Computed values

| compound | symmetry | method | remark | magnetic moment [μ_B/atom] |
|---|---|---|---|---|
| RhSb | Pnma | r²SCAN | - | 0.00 |
| Ba<sub>3</sub>Si<sub>2</sub>As<sub>4</sub> | C2/c | r²SCAN | - | 0.00 |
| BaMg6Zn2 | P4/mmm | r²SCAN | - | 0.00 |
| Na<sub>3</sub>AuO | Pm-3m | r²SCAN | - | 0.00 |
| BaCrP<sub>2</sub>O<sub>7</sub> | P-1 | r²SCAN+U | - | 0.00 |
| Tl<sub>2</sub>BeSiTe<sub>4</sub> | I-42m | r²SCAN | - | 0.00 |
| Er<sub>4</sub>SiTe<sub>3</sub> | Cmmm | r²SCAN | 4f moments left out | 0.00 |
| Pd4Au3 | Immm | revTPSS | - | 0.00 |
| Cs16Ag7Nd8NiBr48 | I4/mmm | HSEsol | 4f moments left out; the magnetic order is undecided | 0.01 |
| Ni<sub>2</sub>Ge | Pnma | LDA | - | 0.00 |
| Ca<sub>7</sub>TiSn<sub>4</sub>Se<sub>16</sub> | C2/m | r²SCAN | - | 0.00 |
| Fe5In3Ge2 | Cmcm | r²SCAN | - | 0.00 |
| Ca<sub>7</sub>AlMo<sub>8</sub>O<sub>32</sub> | P1 | r²SCAN | - | 0.00 |
| Ba<sub>2</sub>PbO<sub>3</sub> | P2<sub>1</sub>/c | r²SCAN | - | 0.00 |
| NaYW<sub>2</sub>O<sub>8</sub> | C2/m | r²SCAN | - | 0.00 |
| Cu₄MgNd | F4̄3m | r²SCAN | 4f moments left out | 0.00 |
| Ag<sub>16</sub>Sn<sub>7</sub>TcTe<sub>8</sub>S<sub>16</sub> | Fmm2 | r²SCAN+rVV10 | - | 0.00 |
| CaSb<sub>2</sub>F<sub>8</sub> | C2/m | r²SCAN+rVV10 | - | 0.00 |
| KAg<sub>2</sub>AsO<sub>4</sub> | I-42m | r²SCAN+rVV10 | - | 0.00 |
| Sr5Au2Bi5 | C2/m | r²SCAN+rVV10 | - | 0.00 |
| Au<sub>5</sub>ZnGa | Cmcm | r²SCAN | - | 0.00 |
| USi<sub>3</sub> | Pm-3m | r²SCAN | - | 0.00 |
| Co4RuGa | C2/m | r²SCAN | - | 1.47 |
| HoSbTe3 | R3m | r²SCAN+rVV10 | 4f moments left out | 0.00 |